[r²SCAN+U+rVV10] NiOBr (P4/nmm, no. 129): luminous transmittance of a 10 nm thick film = 68 %
[MS2] α-GeTe (R3m, no. 160): compression modulus = 44 GPa; vs experiment: bulk modulus = 49.9 GPa
[r2SCAN] Sc3IrZn2 (Cmmm): main component V_zz of the EFG tensor at Ir = 7.16 ×10²¹ V/m², η_Q(Ir) = 0.77, Ir NQCC (absolute value) = 141 MHz, maximum iridium nuclear quadrupole resonance (NQR) frequency = 77.4 MHz
[r²SCAN+rVV10 with HSE06 band edges] InP(111)B [F-43m] covered by PbBr2(001) [Pnma] (remark: this method missed its lab check): band offset CBM(film) − CBM(substrate) = -0.37 eV
[r²SCAN+rVV10 with HSE06 band edges] La2O2Se(0001) [P-3m1] covered by BiPO4(0001) [P3_121]: band offset CBM(film) − CBM(substrate) = -1.44 eV
[r²SCAN+rVV10] I41md NbAs(001) on P42/mnm MgF2(100): shortest distance across the interface = 2.99 Å, interface dipole barrier = -0.06 eV
[HSE06 with a spin-orbit shift] CdPSe3 on BiTeBr: computed E_g(bottom layer) = 1.226 eV, computed E_g(top layer) = 2.368 eV
[r²SCAN+rVV10] Y6IrI10 (P-1, no. 2): main component V_zz of the EFG tensor at Ir = 49.0 ×10²¹ V/m², η_Q(Ir) = 0.05, Ir NQCC (absolute value) = 966 MHz, maximum iridium nuclear quadrupole resonance (NQR) frequency = 483 MHz
[r2SCAN] La2HgO2S2 (P42/nmc): Hg NQCC (absolute value) = 52.3 MHz, maximum mercury nuclear quadrupole resonance (NQR) frequency = 26.2 MHz
[r²SCAN + SOC] NiPt (P2/m): magnetocrystalline anisotropy energy per unit volume = 1.80 MJ/m³, anisotropy energy E_ani = 0.30 meV per magnetic atom, magnetic anisotropy field H_K = 8.5 T, magnetic hardness parameter = 2.83, theoretical (BH)_max = 56 kJ/m³
[r2SCAN] Zr3Ni2PtAl3 (P-62m, no. 189): main component V_zz of the EFG tensor at Pt = -10.6 ×10²¹ V/m², η_Q(Pt) = 0.00
[GW (G₀W₀@r²SCAN)] Ag3AsS4 (Pmn2_1, no. 31): computed min. direct gap = 1.75 eV, bandgap calculated with spin–orbit coupling (SOC) = 1.74 eV, computed lowest direct bandgap including spin-orbit interaction = 1.74 eV
[HSE06] Cu3AsS4 (Pmn2_1, no. 31), As-site Mo: (+/0) donor level above the valence band = 0.66 eV, (+/0) donor level below the conduction band = 0.28 eV
[r2SCAN] CuPt2RhO6 (Cmmm, no. 65): Weiss temperature θ_W = 83 K
[r2SCAN] SrIrIn3 (Imma): main component V_zz of the EFG tensor at Ir = -2.69 ×10²¹ V/m², η_Q(Ir) = 0.24, Ir NQCC (absolute value) = 53.0 MHz, maximum iridium nuclear quadrupole resonance (NQR) frequency = 26.8 MHz
[r²SCAN + SOC] Co2CrIn (Fm-3m, no. 225): magnetocrystalline anisotropy energy per unit volume = -0.18 MJ/m³, anisotropy energy E_ani = -0.020 meV per magnetic atom
[r²SCAN with HSE06 band edges] spinel ZnIn2O4 (Fd-3m, no. 227), O-site Cl, in the growth that favours it most (remark: further charges may be stable): defect formation energy at mid-gap = -0.53 eV
[r2SCAN] Na5V3Cl12 (P-62m): Curie point temperature = 20 K, total magnon bandwidth W_mag = 36 meV, spin wave stiffness D = 13 meV Å², micromagnetic exchange constant = 0.09 pJ/m
[r2SCAN] Y5Si2Te2 (Cmce, no. 64): Curie point temperature = 106 K, mean-field transition temperature T_MF = 163 K, Weiss temperature θ_W = 163 K
[r2SCAN] Yb4Os6O19 (I23, no. 197), 189Os Mössbauer parameters: Os quadrupole interaction eQV_zz = 15.29 mm/s, main component V_zz of the EFG tensor at Os = 21.5 ×10²¹ V/m², η_Q(Os) = 0.81
[r²SCAN+rVV10] OsI2F6 (P-1, no. 2), 189Os Mössbauer parameters: Os quadrupole interaction eQV_zz = 2.84 mm/s, main component V_zz of the EFG tensor at Os = 3.99 ×10²¹ V/m², η_Q(Os) = 0.73
[HSE06 + SOC] CdO (P3m1, no. 156): σ_aa/τ at zero doping and T = 600 K = 0.00026 ×10¹⁸ per Ω m s, σ_aa/τ at zero doping and T = 900 K = 0.014 ×10¹⁸ per Ω m s, conductivity-to-relaxation-time ratio (undoped, c direction, 600 K) = 0.00024 ×10¹⁸ per Ω m s, conductivity-to-relaxation-time ratio (undoped, c direction, 900 K) = 0.013 ×10¹⁸ per Ω m s
[r²SCAN+rVV10] Fd-3m Si(111) on C2/c ZnSiO3(100): ideal work of separation = 1.45 J m-2, interface dipole barrier = 0.53 eV
[r²SCAN+rVV10] Sc2S3-type Yb2Se3: redness (a*) = 3
[HSE06] KCu3Te2 (C2/m), F on Te's site, site 4i at 0.48 0 0.75: (+/−) transition level above the valence band = 0.15 eV, (+/−) transition level below the conduction band = 1.21 eV
[r2SCAN] VCrFeGa (F-43m, no. 216): mean Bader atomic volume of vanadium = 11.4 Å³, mean Bader atomic volume of chromium = 12.5 Å³, mean Bader atomic volume of iron = 13.6 Å³, mean Bader atomic volume of gallium = 14.9 Å³
[r2SCAN] Ir2AuBe3 (P4/mmm, no. 123), 193Ir Mössbauer parameters: ΔE_Q(Ir) = 1.03 mm/s, main component V_zz of the EFG tensor at Ir = 6.71 ×10²¹ V/m², η_Q(Ir) = 0.00
[r2SCAN] Pd12CuAu6 (R-3, no. 148): Au NQCC (absolute value) = 13.6 MHz, maximum gold nuclear quadrupole resonance (NQR) frequency = 7.59 MHz
[r2SCAN] WRu2Pt4 (C2/m, no. 12): η_Q(W) = 0.01
[r²SCAN with HSE06 band edges] Hf3TiO8 (I-42m, no. 121), Hf-site Gd, site 2a at 0 0 0, in the growth that favours it most: defect formation energy at mid-gap = -0.03 eV
[r²SCAN with HSE06 band edges] Cu2WO4 (P-1, no. 2), W-site Nb, site 2i at 0.35 0.64 0.77 (remark: further charges may be stable): (0/−) acceptor level above the valence band = 0.59 eV, (0/−) acceptor level below the conduction band = 1.75 eV
[r²SCAN with HSE06 band edges] LiNb3O8 (Cmcm, no. 63), O-site C, site 4c at 0 0.79 0.25: (4+/3+) transition level below the conduction band = 1.25 eV